First-principles data

- Fe3RuZn12 (Amm2): HSE12s (remark: not the ground state; doubtful: it includes the strain energy of another functional's geometry) RuZn3–FeZn3 mixing energy (I4/mmm endmembers as reference) -31.15 meV/atom